{"formula": "MgHgZn₂TeSe₃", "sg": "P1, #1", "xc": "PET-MAD-S 1.6+D3(BJ) (machine-learned potential)", "formation energy from the elements [eV/atom]": -0.77}
{"formula": "NaBGeO₄", "sg": "I4̄, #82", "xc": "hybrid DFT (HSE06)", "formation energy from the elements [eV/atom]": -2.10}